CuIn2AsSe2 (space group I-4m2), +1.5% isotropic strain within the (001) plane by GGA-PBEsol → calculated band gap 0.00 eV
TiSn2Se6 (space group P-31m) by r2SCAN+D3(BJ) → lowest optical phonon at the zone centre (negative if imaginary) -58.13 cm⁻¹